First-principles data

We ran DFT (r2SCAN) on VTiCP [P-3m1, trigonal] and found that its C_abs/V of a small sphere in water (400–700 nm) is 14 μm²/μm³ and its C_abs/V of a small sphere in water (700–1350 nm) is 4.8 μm²/μm³.